Mo₃S₂Se₄, neutral V_S (site 1 of 2) in a sheet, calculated in a cell of 27 atoms / HISS (remark: doubtful) / ionization energy: 5.55 eV
In₃AuCo (P3m1) / PET-OMat-S (machine-learned potential) / ΔEf: -0.05 eV atom⁻¹
Ti₂SbTe₂ (R-3m) / r²SCAN+D3(BJ) / lattice parameter along the a axis: 3.841 Å / unit cell dimension c: 29.28 Å
Sc3AlN2 (P63/mmc), neutral N vacancy, 48-atom cell / HISS / mean density of states in a window of roughly ±0.4 eV centred on EF: 0.289 states/eV per atom
Al₃CuNiPdZr₂Hf (Pm) / r²SCAN / average distance between Zr and its 11 nearest neighbours: 2.935 Å / average distance between Hf and its 11 nearest neighbours: 2.925 Å
pentavanadium trisilicide (P6₃/mcm), Sb_Si, 1 in every 12 substituted / PBEsol / mean density of states in a window of roughly ±0.4 eV centred on EF: 0.835 states/eV per atom / M_tot per cell: 0.000 μB / largest atomic spin magnetic moment: 0.000 μB
Hg₄CdSSe₄ (I-4m2), (100) surface plane, 4.3 Å thin film / vdW-DF2 / calculated min. direct gap: 0.961 eV
Ga₂TiV₂ (P4/mbm) / r²SCAN / ΔEf: -0.27 eV atom⁻¹
GaBaNaF₆ (P312), neutral Oᵢ, 27-atom supercell, elemental reference states / HSE06 / E_form: 2.52 eV
NiCaSi₂ (Cmcm), (001) surface plane, 7.8 Å thin film / r²SCAN / work function: 4.08 eV
AlAsSe₃ (C2/m), neutral Al_As, calculated in a cell of 30 atoms / HISS / calculated widest band gap in the vicinity of the Fermi level: 2.001 eV / calculated highest occupied to lowest unoccupied eigenvalue gap: 2.001 eV
cubic perovskite strontium ferrate(IV), P_O, 1 in every 24 substituted / BLYP (remark: doubtful) / near-EF spin polarization: -43.54 %
Fe₆BGe₂ (P-62m), neutral V_Ge, 27-atom supercell, elemental reference states / HSE06 (remark: doubtful: it includes the strain energy of another functional's geometry) / E_form: 0.23 eV
RuZn3Cd3 (C2/m) / LDA (remark: doubtful: it includes the strain energy of another functional's geometry) / enthalpy of mixing ΔH_mix from the Fm-3m end members RuZn₆ and RuCd₆: 78.79 meV atom⁻¹
AuBaSbTe₃ (P2₁/m) / PET-MAD-S 1.6+D3(BJ) (machine-learned potential) / compression modulus: 31 GPa
VBaF₆ (R-3), (11-20) surface plane, 3.7 Å thin film / WC / net magnetization: 0.12 μ_B/atom
Pt3Pd2, (110) film, about 8 Å thick ({100} on the underlying cubic axes), with Au for the outermost Pd / HISS / work function: 5.63 eV
Ti4CuBi2 (I4/mcm), (101) surface, 6.5 Å film / r²SCAN / surface energy σ: 1.46 J/m2
Cu₂AgNi (P4/mmm), neutral V_Cu, 32-atom supercell, elemental reference states / PBEsol / E_form: 1.30 eV
gallium selenide (P-6m2), Ti_Ga (site 1 of 2), 1 in every 16 substituted / r²SCAN+rVV10 (remark: doubtful: the run may have ended in a false, metastable or unconverged electronic or spin state) / calculated highest occupied to lowest unoccupied eigenvalue gap: 0.000 eV
CuPt (I4₁/amd), (001) surface plane, 20.9 Å thin film / r²SCAN / nearest-neighbor distance averaged over all atoms: 2.660 Å / extent of the slab's atomic coordinates along the surface normal: 19.02 Å / closest atom–atom distance: 2.647 Å
MgRbP (P4/nmm) / r²SCAN / reciprocal of the direction-averaged inverse hole effective mass: 0.766 m_e
W₂Cr₃ (C2/m) / r²SCAN / average distance between Cr and its 8 nearest neighbours: 2.582 Å
Zn₃Cd₂S₄Se (Imm2), (100) surface plane, 7.9 Å thin film / PBEsol / ionization energy: 5.86 eV
GaAl3As4 (Cm), neutral Al-on-As antisite (site 1 of 8), 32-atom cell / HSE06 (remark: doubtful) / calculated widest band gap in the vicinity of the Fermi level: 0.387 eV / M_tot per cell: 0.500 μB / largest atomic spin magnetic moment: 0.097 μB; vs observed: undoped Ga0.25Al0.75As (alloy, F-43m): band gap 2.0 eV (300 K, indirect, Schottky barrier photoresponse)
Cu5Al2Si (I4/mmm), (100) surface, 3.8 Å film / PBEsol / mean density of states in a window of roughly ±0.2 eV centred on EF: 0.456 states/eV per atom
Ga₂CuRh₂MnTi₂ (P-4m2), neutral Rh_Cu, calculated in a cell of 32 atoms / r²SCAN / mean outward NN displacement Δr around the defect: 0.005 Å / displacement d_max of the most displaced host atom: 0.030 Å
Sn₇Ir₅ (I4mm), In_Sn (site 1 of 3), 1 in every 21 substituted / PBEsol / substitutional energy: 0.43 eV
HfTi5C3N3 (P4mm), neutral C-on-N antisite (site 3 of 3), 48-atom cell, from the pure elements / PBEsol / E_form: 1.80 eV
VBa₂O₄ (I4/mmm) / HSE06 / net magnetization: 0.14 μ_B/atom
Co₂ScYMg₃ (C2/m) / HSE06 / mean density of states in a window of roughly ±0.4 eV centred on EF: 0.376 states/eV per atom
SnNb₄Se₈ (F-43m), Ge_Sn, 1 in every 4 substituted / HSE06 / calculated highest occupied to lowest unoccupied eigenvalue gap: 0.000 eV